DFT results

fluorinated ZnO(10-10) (wurtzite) with F at 11.9 per nm², surface F atom (bonded to Si of the adsorbate; 0.1 Å above the adsorbate-free surface's top heavy atom) beside reacted SiH2Cl2 (split into ClFH2Si (with F from the slab, with no bond to the surface) and Cl (on Zn)), surface coverage 0.75 nm⁻² / PBEsol ΔSCF on r²SCAN+rVV10 geometries (remark: its lab check passed, but had no case like this; the surface is metastable, as it has a lower form; other products may be lower) / F 1s core-level binding energy (CLBE, from the surface's pre-adsorption vacuum level, aligned to one measured peak) 692.76 eV
bare β-Ga₂O₃ (010) surface, F atom (in F5W; bonded to W, and to Ga of the surface; F-W 2.06 Å, F-surface Ga 1.90 Å) of reacted WF6 (split into F5W (on Ga and O) and F (on Ga)), surface coverage 0.73 nm⁻² / r²SCAN ΔSCF on r²SCAN+rVV10 geometries (remark: its lab check passed, but had no case like this; the surface is metastable, as it has a lower form; other products may be lower) / F 1s core-level binding energy (CLBE, from the surface's pre-adsorption vacuum level, aligned to one measured peak) 691.34 eV